DFT results

intermetallic Ru₃CoAl₄ (I4/mmm), (100) facet, 4.2-Å-thick slab; PBEsol; calculated bandgap: 0.0 eV
intermetallic ScNiSn, (100) thin film, ~10 Å thick; BEEF-vdW; calculated bandgap: 0.0 eV
RbCrSe₂ (rubidium chromium selenide) (P-3m1), (11-20) facet, 7.6-Å-thick slab; HSE06; calculated bandgap: 1.1 eV
intermetallic Mg₅Rh₄In (P4/mmm), (110) facet, 6.6-Å-thick slab; HSE06; calculated bandgap: 0.0 eV
half-Heusler BiNiSc (F-43m), (110) facet, 6.5-Å-thick slab; PBEsol; calculated bandgap: 0.0 eV
intermetallic Ta₂Rh₂In (I4/mmm), (101) facet, 9.3-Å-thick slab; r2SCAN+SOC; calculated bandgap: 0.0 eV
intermetallic Co₃Ni₂Al₅, (101) thin film, roughly 11 Å in thickness, a {510} face of the cubic parent, outermost aluminum substituted with indium; r2SCAN; calculated bandgap: 0.0 eV
BSe (Fmm2); evGW0@r2SCAN; calculated bandgap: 3.2 eV
RbLiMoO₄ (rubidium lithium molybdate) (P6₃); HSE06; calculated bandgap: 6.2 eV
Pd8Al, (001) film, about 8 Å thick, with Si for the outermost Al; PBEsol; calculated bandgap: 0.0 eV
intermetallic Ti₃InAl₂ (P4/mmm), (101) facet, 8.4-Å-thick slab; vdW-DF3-opt1; calculated bandgap: 0.0 eV
AuN₂Te (P-1); HSE06+D3(BJ); calculated bandgap: 1.5 eV
orthorhombic lanthanum yttrium oxide, (001) facet, 11.7-Å-thick slab; PBEsol; calculated bandgap: 3.0 eV
HfV₂O₆ (hafnium vanadium oxide) (C2/m), (110) facet, 6.5-Å-thick slab; PBEsol+DMFT; calculated bandgap: 0.6 eV
intermetallic YScCu (I4mm); SOGGA; calculated bandgap: 0.0 eV
FeBi₂SnO₆ (iron bismuth tin oxide) (P2₁/c); PBEsol; calculated bandgap: 0.2 eV
intermetallic CaLa₂Ru (C2/m), (100) facet, 18.8-Å-thick slab; HSE06; calculated bandgap: 0.0 eV
Sr2ScSbO6, (010) film, about 11 Å thick, with Se for the outermost O; HSE06; calculated bandgap: 1.5 eV
Ti2Ni3 (Cmcm), (001) surface, 6.4 Å film; HSE06; calculated bandgap: 0.0 eV
AlGaBAs₃ (Imm2), (100) facet, 11.3-Å-thick slab; HSE03; calculated bandgap: 0.4 eV
CdTe (P42/mnm); HSE12+SOC; calculated bandgap: 1.6 eV [measured: CdTe (sphalerite, F-43m): band gap 1.5 eV (at Γ)]
RbVCl₆ (rubidium vanadium chloride) (Imm2); HSE06; calculated bandgap: 1.9 eV
ZrNbGa (I4/mmm), (100) surface, 5.7 Å film; HSE06; calculated bandgap: 0.0 eV
NaCl-type radium oxide, (110) facet, 4.0-Å-thick slab; HSE06; calculated bandgap: 2.5 eV